Calculated properties

bare W(100), one impact of a neutral 15 eV He atom, incident along the normal, on a line that passes 0.70 Å from W at the top and 1.57 Å from W 1.5 Å below the top, slab at 0 K, depths below the host's highest atom, negative above it; r²SCAN molecular dynamics (remark: one trajectory, not a mean); kinetic energy of the projectile (at 0.5 fs) 14.98 eV; kinetic energy of the projectile (at 2.9 fs) 14.91 eV; kinetic energy of the projectile (at 5.3 fs) 14.75 eV; kinetic energy of the projectile (at 7.8 fs) 13.70 eV; kinetic energy of the projectile (at 11.1 fs) 4.86 eV; kinetic energy of the projectile (at 14 fs) 12.18 eV